{"compound": "the reaction H2O* → OH* + H* on Mo(110) precovered with 12.5 CO per nm²", "system": "1.12 nm² cell", "method": "harmonic transition-state theory on rev-vdW-DF2", "remark": "this method missed its lab check on clean surfaces' barriers; any barrier to entering the layer is left out", "log10 γ (reaction probability per gas-phase collision with the surface, no blocking by the layer, 300 °C)": -4.1}
{"compound": "the reaction N2H4* → 2 NH2* on Rh(111) precovered with 1.9 (MeCp) per nm²", "system": "1.57 nm² cell", "method": "harmonic transition-state theory on RPBE//rev-vdW-DF2", "remark": "any barrier to entering the layer is left out", "log10 γ (reaction probability per gas-phase collision with the surface, no blocking by the layer, 300 °C)": -6.5}
{"compound": "the reaction Ru(chd)(CO)3* → Ru(CO)3* + chd* on Ru(10-15) precovered with 5.9 NH per nm²", "system": "1.69 nm² cell, chd: 1,3-cyclohexadiene", "method": "harmonic transition-state theory on rev-vdW-DF2", "remark": "this method missed its lab check on clean surfaces' barriers; the layer rearranges into a higher form than its reference, and a lower one may exist; the search may have missed a lower arrangement of the layer; DFT didn't follow the whole path; may be too fast, as any rise to the separated fragments isn't counted", "log10 γ (reaction probability per gas-phase collision with the surface, no blocking by the layer, 300 °C)": 0.0}